Relaxed structures from a DFT study of one impact of a neutral 25 eV Cl atom on bare amorphous InGaZnO4; incident along the normal, on a line that passes 0.86 Å from O 2.0 Å below the top and 1.02 Å from Zn 2.0 Å below the top

They can include metastable forms, forms that only their symmetry keeps from distorting, and reference structures, such as a clean host or a free molecule. Many lattices were held, and may come from another functional. Learned potentials proposed many of the starting structures, and made any amorphous part.

A slab after an impact (1 Cl, 24 Ga, 12 H, 24 In, 102 O and 24 Zn atoms), relaxed in r2SCAN with the first 40 atoms held:
187
Lattice="-10.5111 10.7511 0 -11.1469 -10.7511 0 0 0 25.4" pbc="T T F"
H -11.991 -3.848 2
H -15.499 1.301 2.038
H -4.67 1.301 2.038
H -11.673 6.903 2
H -9.315 -2.311 2.737
O -14.952 1.677 2.732
O -4.123 1.677 2.732
H -8.998 8.44 2.737
O -11.886 -3.925 2.95
O -13.108 -1.143 3.05
O -2.279 -1.143 3.05
O -11.568 6.826 2.95
H -15.204 -5.466 3.134
H -14.886 5.285 3.134
O -19.463 -2.1 3.381
O -8.634 -2.1 3.381
H -18.679 -0.605 3.561
H -7.85 -0.605 3.561
Zn -7.43 -3.63 3.902
Zn -7.112 7.121 3.902
O -15.553 -5.804 3.963
O -8.546 -5.073 4.016
Zn -15.572 3.032 4.03
Zn -4.743 3.032 4.03
O -15.235 4.947 3.963
O -8.228 5.678 4.016
Zn -10.381 -4.617 4.088
Ga -12.483 -2.461 4.071
In -13.96 0.346 4.124
In -3.131 0.346 4.124
Zn -10.063 6.134 4.088
Ga -12.165 8.29 4.071
O -18.088 -0.099 4.162
O -7.259 -0.099 4.162
O -16.59 -3.034 4.442
O -5.761 -3.034 4.442
H -12.424 -5.707 5.396
O -11.475 -5.479 5.447
H -12.106 5.044 5.396
O -11.157 5.272 5.447
O -10.577 7.918 5.009
O -10.888 -2.826 5.064
Ga -17.113 -1.412 5.115
O -17.19 2.693 5.072
O -6.35 2.693 5.112
Zn -9.442 -1.604 5.226
Ga -6.282 -1.411 5.168
O -9.121 3.181 5.246
O -9.409 -7.51 5.301
In -19.042 1.425 5.335
O -14.418 2.04 5.289
O -3.608 2.049 5.273
O -15.605 -0.451 5.406
O -4.758 -0.464 5.45
In -8.201 1.396 5.387
Zn -9.16 9.135 5.443
O -13.566 -3.116 5.49
In -7.742 -6.255 5.587
In -15.27 -4.421 5.647
In -7.465 4.463 5.568
O -13.226 7.682 5.557
O -20.748 0.264 5.667
In -14.909 6.333 5.651
O -12.767 -0.365 5.831
O -1.916 -0.227 5.806
O -9.861 0.157 5.85
O -7.697 -2.09 6.244
O -18.392 -2.124 6.269
Ga -11.774 -9.9 6.533
Zn -13.96 -7.671 6.639
O -6.129 -5.279 6.616
In -16.097 1.406 6.597
In -5.203 1.403 6.634
O -5.83 5.407 6.623
O -12.105 -8.106 6.653
O -13.905 -5.719 6.704
Ga -11.466 0.625 6.673
O -13.592 4.987 6.668
O -11.78 2.445 6.824
Zn -13.624 3.019 6.756
In -10.512 -6.792 6.932
In -11.752 -3.634 6.862
In -14.314 -1.424 6.869
In -3.346 -1.362 6.933
In -10.278 3.874 6.866
In -11.339 7.228 6.888
O -7.181 0.971 7.148
O -8.908 -5.426 7.203
O -18.11 1.095 7.183
O -8.668 5.202 7.197
Zn -6.825 -3.601 7.324
Zn -17.542 -3.683 7.466
O -4.809 -2.946 7.515
O -9.748 8.539 7.465
O -15.631 -3.097 7.566
O -10.524 -2.339 8.002
Zn -19.066 -1.757 8.044
Zn -8.721 -1.71 7.96
O -15.217 0.033 8.028
O -15.252 2.789 7.951
O -4.34 2.844 7.975
O -4.217 0.13 8.076
O -11.516 -5.234 8.232
O -11.273 5.665 8.246
O -12.289 8.779 8.228
O -13.143 -2.474 8.296
Zn -16.084 4.49 8.347
Zn -5.252 4.493 8.346
Ga -13.22 -5.839 8.446
O -11.67 0.328 8.54
O -0.669 0.639 8.462
O -9.324 2.594 8.492
Ga -13.021 5.111 8.465
O -9.687 -7.875 8.677
Ga -10.488 9.687 8.678
Ga -7.957 1.287 8.827
O -7.866 -3.345 8.914
Ga -18.91 1.448 8.859
O -7.553 7.249 9.036
Ga -11.729 -1.462 9.086
O -19.674 -0.302 9.056
In -8.573 5.301 9.25
In -8.842 -5.209 9.28
Ga -4.515 -3.374 9.31
Ga -14.787 -3.271 9.313
O -8.434 -0.435 9.335
O -12.676 3.515 9.336
O -14.649 5.582 9.258
O -14.752 -5.21 9.389
In -15.336 1.225 9.65
In -11.053 2.119 9.637
O -13.007 -7.213 9.712
O -7.004 -6.169 9.68
In -4.39 1.312 9.715
O -6.642 4.575 9.691
In -11.327 -8.558 9.845
O -17.391 1.67 9.896
O -6.495 1.677 9.902
Zn -2.165 -1.219 10.067
O -16.187 -2.449 10.44
O -5.613 -2.395 10.491
Zn -7.503 -2.23 10.481
O -13.563 7.786 10.485
O -10.749 9.456 10.526
Zn -18.001 -2.718 10.675
O -13.652 -2.914 10.788
Ga -14.318 -6.424 10.939
O -11.372 -1.166 10.897
O -20.03 1.449 10.938
O -15.212 2.944 10.905
Ga -6.295 3.239 10.945
Ga -17.077 3.263 10.902
O -9.721 4.742 10.905
O -9.949 -4.825 11.023
Zn -19.96 -0.409 11.047
O -3.56 -0.213 11.001
O -4.423 3.002 10.993
Zn -9.399 -0.289 11.126
O -9.578 1.55 11.082
Ga -13.468 3.433 11.055
O -14.561 -0.009 11.195
O -12.325 2.013 11.424
Zn -12.683 0.169 11.454
Zn -10.436 -2.856 11.68
O -19.423 -2.088 11.723
Ga -4.298 -1.781 11.654
Ga -14.958 -1.728 11.663
Zn -10.038 8.026 11.697
O -8.785 -1.926 11.824
O -12.911 5.001 11.905
O -11.496 -8.432 12.062
Ga -13.177 6.855 12.106
Ga -11.012 5.117 12.27
O -14.226 -5.384 12.4
In -9.055 3.09 12.358
In -9.241 -7.981 12.532
Ga -13.506 -3.723 12.523
O -17.811 3.198 12.52
O -7.089 3.228 12.531
O -11.318 6.953 12.477
Ga -10.72 -5.355 12.636
Cl -12.611 -7.295 12.672
O -11.665 -3.824 12.896
O -3.779 -2.809 13.054
O -14.483 -2.367 13.284
O -10.427 3.984 13.515
O -9.933 -6.498 13.713
